Calculated properties

## rhombohedral ordered Mg0.8Zn0.2S in R3m, no. 160, lattice fixed to that of Mg4ZnSe5
r2SCAN+D4 results
computed smallest valence-to-conduction band gap at the same k-point: 2.669 eV

## CoNiCu4 in P2/m
HISS results
remark: doubtful: the cell isn't fully relaxed
magnetic moment: 0.48 μB/atom

## monoclinic Sc2AlInO6 in P21/c, no. 14
DFT (r2SCAN) results
hole effective mass (harmonic mean over directions): 2.493 m₀
ω_max(Γ) of the simulation cell: 703.3 cm^-1

## K2Ca2IBr5 in Amm2
DFT (r2SCAN) results
heat of formation: -2.25 eV atom⁻¹

## monoclinic SrCaMgTeO6 in Cm, no. 8
DFT (LDA) results
electron effective mass: 0.48 m₀

## Pb4SnSSe4 in R3m
DFT (r2SCAN) results
min. optical phonon freq. at Γ (imag. as negative): -35.47 cm^-1

## Na2TlInBr4 in P2/m, -1.5% uniaxial strain along [100]
hybrid DFT (HSE06) results
computed E_gap: 3.25 eV

## trigonal In3NPSb in P3m1, no. 156
DFT (r2SCAN) results
heat of formation: 0.04 eV atom⁻¹

## trigonal ScInGaN3 in P3m1, no. 156
DFT (PBEsol) results
heat of formation: -0.68 eV atom⁻¹

## orthorhombic ordered AgTe0.5S0.5 in Cmc21, no. 36
hybrid DFT (HSE06) results
DOS within ~0.2 eV of EF: 0.052 states/eV per atom

## trigonal Pb2H2O2ClBr in P3m1, no. 156
DFT (PBEsol) results
heat of formation: -1.13 eV atom⁻¹

## HfSi5C4Ge2 in P3m1
DFT (PBEsol) results
DOS within ~0.4 eV of EF: 0.246 states/eV per atom

## monoclinic K2GaScO4 in P2/m, no. 10
hybrid DFT (HSE06) results
D_calc: 4.132 g cm⁻³
mean nearest-neighbour (NN) spacing: 2.227 angstrom
a-axis length: 5.423 angstrom
length of lattice vector b: 3.134 angstrom
c lattice constant: 6.344 angstrom
lattice parameter β (conventional cell): 106.8 deg

## GaAl5P6 in P-4m2, at 4 GPa
GW (G0W0 from HSE06) results
computed E_gap: 2.40 eV

## rhombohedral HgCd3S3Te in R3m, no. 160
hybrid DFT (HSE06) results
remark: doubtful: it includes the strain energy of another functional's geometry
heat of formation: -0.60 eV atom⁻¹

## trigonal CoNi3Cu2 in P3m1, no. 156
PBEsol+SOC results
magnetic moment: 0.52 μB/atom

## rhombohedral Ti2Si3C5 in R3m, no. 160
PET-OMAD-S (machine-learned potential) results
C44: 50.79 GPa
Poisson's ratio νH in the Hill approximation: 0.302
aggregate compressional wave velocity VP: 9.232 km s⁻¹
polycrystalline transverse sound velocity: 4.915 km s⁻¹
θD from the mean sound velocity: 727.4 K

## cubic LaPdSb in F-43m, no. 216
AM05 results
incompressibility: 86 GPa

## La2GaSi3 in Pmm2
mBEEF results
heat of formation: -0.65 eV atom⁻¹

## Ti2TaNbC4 in P2/m
DFT (r2SCAN) results
a-axis length: 5.382 angstrom
length of lattice vector b: 3.119 angstrom
c lattice constant: 5.397 angstrom
D_calc: 8.120 g cm⁻³
mean nearest-neighbour (NN) spacing: 2.192 angstrom
lattice parameter β (conventional cell): 109.5 deg

## tetragonal HfNi2P2 in I4/mmm, no. 139
MACE-MPA-0 (machine-learned potential) results
min. optical phonon freq. at Γ (imag. as negative): 81.44 cm^-1

## orthorhombic Ba2CaS3 in Immm, no. 71
DFT (r2SCAN) results
total (electronic + ionic) dielectric constant: 19.7

## tetragonal CsCl2 in I4/mmm, no. 139, uniaxial strain ε = -1.5% along [100]
DFT (PBEsol) results
mean atomic volume: 37.4 Å³/atom

## tetragonal NaLaSnO4 in P4/nmm, no. 129
DFT (PBEsol) results
incompressibility: 107 GPa